Calculations on the reaction Hf(NMe2)4 → C8H23HfN4* + H* (by C-H scission; Hf(NMe2)4 = tetrakis(dimethylamido)hafnium) at a full inhibitor layer of phenylphosphonic acid (bound by PhPO3H2 → PC6H6O3* + ½ H2; 2.0 per nm²), less one molecule per cell, on pristine W(110) (surface cell area 1.48 nm²) with r2SCAN+rVV10 yield a reacting C-H distance at the transition state of 1.49 Å, a reacting H-W distance at the transition state of 1.80 Å and a reacting C-W distance at the transition state of 2.39 Å.

With transition-state theory on optB88-vdW//r2SCAN+rVV10, we obtain for the reaction MoCl5 → MoCl4* + Cl* at a full inhibitor layer of (dimethylamino)trimethylsilane (bound by SiMe3(NMe2) → SiC3H9* + C2H6N*; 1.1 per nm²), less one molecule per cell, on (0001)-oriented Ru with a (2×2) superstructure of hcp-bound O (one O per four surface Ru atoms) (1.76 nm² periodic slab, gas held at 10 Pa) (remark: not checked against measurements; an unconfirmed saddle; other bonds change too; the product can fall back, so it assumes a further step that takes 1 s; with estimated vibrations) a log10 of the net rate per site in s⁻¹, ignoring competing reactions (250 °C) of 2.0, a log10 of the net rate per site in s⁻¹, ignoring competing reactions (400 °C) of 1.7 and a log10 of the net rate per site in s⁻¹, ignoring competing reactions (550 °C) of 1.5.

With optB88-vdW//r2SCAN+rVV10, we obtain for the reaction Ru(tmm)(CO)3 → Ru(tmm)(CO)2* + CO* (Ru(tmm)(CO)3 = tricarbonyl(trimethylenemethane)ruthenium) at a full inhibitor layer of butanoic acid (bound by nPrCOOH → C4H7O2* + ½ H2; 6.1 per nm²) on pristine Cu(111) (surface cell area 1.48 nm²) (remark: not checked against measurements; a product has no bond to the surface, and might desorb; a surface atom is drawn up, over an unknown barrier; the inhibitors move aside, over an unknown barrier) a reaction energy (from the separated reactants to the adsorbed products) of 2.01 eV.

Calculations on the reaction Ru(tmm)(CO)3 → Ru(tmm)(CO)2* + CO (Ru(tmm)(CO)3 = tricarbonyl(trimethylenemethane)ruthenium) on chlorinated monoclinic HfO2(-111), with 2.3 terminal Cl and 6.9 bridging Cl per nm² (1.31 nm² cell, gas at 10 Pa) with transition-state theory on HSE06-D3(BJ)//r2SCAN+rVV10 (remark: r2SCAN+rVV10 missed its lab check on sticking probabilities; includes the strain of a crowded layer) yield a log10 of the net rate per site in s⁻¹, ignoring competing reactions (150 °C) of -15.7, a log10 of the net rate per site in s⁻¹, ignoring competing reactions (250 °C) of -12.5, a log10 of the net rate per site in s⁻¹, ignoring competing reactions (350 °C) of -10.3 and a log10 of the net rate per site in s⁻¹, ignoring competing reactions (450 °C) of -8.7.

Calculations on the reaction WOCl4 → WOCl3* + Cl* at a full inhibitor layer of butanethiol (bound by BuSH → C4H9S* + ½ H2; 5.6 per nm²), less one molecule per cell, on bare TiN(100) (1.78 nm² cell) with r2SCAN+rVV10 (remark: not checked against measurements; other bonds change too; the adsorbed precursor is ionized, so this holds only at about one per cell; the inhibitors move aside, over an unknown barrier; the reference layer relaxed to a lower form; the top may be a constrained point on the way into the layer) yield an activation barrier (from the adsorbed state) of 0.77 eV.

Calculations on (cyclopentadienyl)tris(dimethylamido)hafnium adsorbed on Cl-terminated α-cristobalite SiO2(101) (4.9 Cl/nm²) (surface cell area 1.63 nm²) with transition-state theory on HSE06-D3(BJ)//r2SCAN+rVV10 (remark: not checked against measurements) yield a log10 of the rate constant of molecular desorption in s⁻¹ (150 °C) of 11.1 and a log10 of the rate constant of molecular desorption in s⁻¹ (250 °C) of 12.5.